DFT (PBEsol) predicts that ReMoP2 (space group P63/mmc, hexagonal) has a volume of 14.0 Å³/atom.
r2SCAN meta-GGA gives BaAg2ZnSi (space group Imm2, orthorhombic) a volume of 22.6 Å³/atom.
r2SCAN meta-GGA gives VCu2 (space group Immm) a volume of 12.0 Å³/atom.
r2SCAN meta-GGA predicts that SrLi2Pd (space group Cmcm) has a volume of 23.6 Å³/atom.
MACE-MPA-0 (machine-learned potential) gives MnCu4ZnGaSn (space group P4/mmm, tetragonal) a volume of 14.4 Å³/atom.
DFT (PBEsol) predicts that Cu4Zn2SiGeSe6Te2 (space group Pm, monoclinic) has a volume of 22.4 Å³/atom.
MS2 gives InMnGaH6 (space group P312, trigonal) a volume of 10.4 Å³/atom.
r2SCAN meta-GGA predicts that Sr2ZrBiO6 (space group P21/c, monoclinic) has a volume of 14.8 Å³/atom.
rev-vdW-DF2 gives Bi2Si3O9 (space group P63/m, hexagonal) a volume of 13.9 Å³/atom.
DFT (PBEsol) predicts that Ti2TaNbCo4Al4 (space group Cm, monoclinic) ((001) biaxial strain, ε = +3%) has a volume of 14.0 Å³/atom.
PBEsol+SOC gives MgNa2SnSe4 (space group I-4, tetragonal) a volume of 28.7 Å³/atom.
HSE06 hybrid DFT gives V5Se2S2 (space group C2/m, monoclinic) ((001) biaxial strain, ε = +3.6%) a volume of 15.1 Å³/atom.